DFT results

Q: What does rev-vdW-DF2//r2SCAN+rVV10 give for HNMe2 adsorbed on bare In0.5Ga0.5As(110) (not dissociated, surface concentration 0.69E14 cm-2) (remark: the same calculation in r2SCAN+rVV10 missed its lab check; the alloy is an ordered stand-in)?
A: The binding energy to the surface (negative if bound) is -1.24 eV.

Task: estimate the scalar-relativistic LDA result for the isolated neutral Br–Mo diatomic system (energies in the center-of-mass system, collision at zero impact parameter, lowest state found) (remark: not checked against measurements).
Answer: distance of closest approach at 1 eV 1.816 Å, distance of closest approach at 3 eV 1.749 Å, distance of closest approach at 10 eV 1.602 Å, distance of closest approach at 30 eV 1.396 Å, distance of closest approach at 100 eV 1.131 Å and distance of closest approach at 300 eV 0.882 Å

Q: What does r2SCAN+rVV10 give for Ca-doped t-ZrO2 (P42/nmc) with 3.12% cation substitution, 1.56% charge-compensating and 1.56% uncompensated O vacancies per O site (stress-free, Zr31CaO62 SQS supercell, one configuration)?
A: The effective number of nearest neighbors of Ca is 6.7, the mean Ca bond length is 2.323 Å, the effective number of nearest neighbors of Zr is 6.6, the mean Zr bond length is 2.154 Å, the effective number of nearest neighbors of O is 3.4 and the mean O bond length is 2.157 Å.

Task: estimate the RPBE on rescaled r2SCAN geometries result for a freestanding (112) thin film (t = 0.46 nm) of titanium trialuminide (Al3Ti) (No. 139) (D022 structure, 2 atomic layers, 300 K, current along [1-10]) (remark: not checked against measurements; functionals differ widely on its moments).
Answer: width-normalized ballistic conductance 2.25 G₀/nm, ballistic conductance normalised to cross-sectional area 0.377 ×10¹⁵ S/m², (G_bal/A)/(G_bal/A)_bulk 0.787 and fraction of bulk conductivity at the same constant scattering time 0.569

Task: estimate the RPBE ΔSCF on r2SCAN+rVV10 geometries result for a C atom (bonded to 3 H and C; one of 2 alike) of intact adsorbed iPrOH on bare (110) face of RuAl (θ = 1.00 nm⁻²) (remark: its lab check passed, but had no case like this).
Answer: BE(C 1s) relative to the Fermi edge with single-line experimental calibration 284.80 eV

Task: estimate the DFT-HSE06 result for a H interstitial defect neighboring interstitial O in hafnium zirconate (HfZrO4) (No. 7) (ordered alloy, ground-state structure in each charge state) (remark: not checked against measurements).
Answer: ΔV_rel (q = -1, EF = EV) 9.6 Å³, V_rel (q = -1, EF = CBM) 7.8 Å³, linear strain dependence of the formation energy under in-plane biaxial tension on (001), defect charge -1, Fermi level pinned at the valence band edge -108 meV/% and formation energy change per unit tensile strain under [100] uniaxial stress, q = -1, EF at the valence band maximum -31 meV/%

Task: estimate the ωB97X-D3(BJ) result for gaseous Al(Me-amd)(CH3)2 (Me-amd: N,N'-dimethylacetamidinate).
Answer: permanent dipole moment 4.05 D

Q: What does r2SCAN+rVV10 give for charge-compensated La/Al co-doped polar orthorhombic ZrO2 (Pca2_1) with La on 3.12% and Al on 3.12% of cation sites and vacancies on 1.56% of O sites (stress-free, Zr30LaAlO63 SQS supercell, one configuration)?
A: The effective number of nearest neighbors of O is 3.3 and the mean O bond length is 2.135 Å.

Q: What does rev-vdW-DF2//r2SCAN+rVV10 give for the ligand transfer F* + TiCl4 → Cl* + TiFCl3, which hands Cl to a top Zr atom (originally bonded to 5 F and 3 O) on fluorinated monoclinic ZrO2(-111), with 18.0 F per nm² (1.33 nm² cell) (remark: not checked against measurements; other bonds change too; the product has a lower form; the starting site has a lower form; the surface is metastable, as it has a lower form)?
A: The overall reaction energy, separated reactants to separated products is 0.97 eV and the energy of the desorbed gaseous product relative to its adsorbed state is 1.14 eV.

Task: estimate the optB86b-vdW on r2SCAN geometries result for a Ru atom occupying a N lattice site in niobium nitride Nb4N3 (No. 139) (most favorable crystallographically distinct site, rich conditions limited only by the pure elements or spontaneous vacancies, no other intermetallics or compounds included) (remark: not checked against measurements).
Answer: heat of solution of bulk ruthenium at the Nb-rich limit 4.66 eV and heat of solution of bulk ruthenium at the N-rich limit 7.34 eV

Q: What does PBE0-D3(BJ)//ωB97X-D3(BJ) give for the gas-phase dissociative electron attachment e⁻ + GaMe3(AsH3) → GaMe2(AsH3) + CH3⁻ (remark: not checked against measurements)?
A: The thermochemical threshold at 0 K is 3.20 eV.

Task: estimate the DFT-HSE06 result for Cd substitutional at the Ga site of freestanding single-layer GaSe.
Answer: stable defect charge q (EF = midgap) -1 e, highest stable charge state 1 e and lower limit of the stable charge-state range -1 e